First-principles data

Mg5STe2Se2 (Cm, monoclinic) was studied in DFT-PBEsol, where its formation energy equals -1.1 eV per atom.
Within N12, Hf2WAl2Ga (C2/m) is found to have a formation energy of -0.4 eV per atom.
Within PET-OMat-S (machine-learned potential), a sheet of WReSe3S is found to have a formation energy of -0.4 eV per atom.
Within optB88-vdW, Ta3NbV6Si6 (Amm2) (remark: doubtful: it includes the strain energy of another functional's geometry) is found to have a formation energy of -0.5 eV per atom.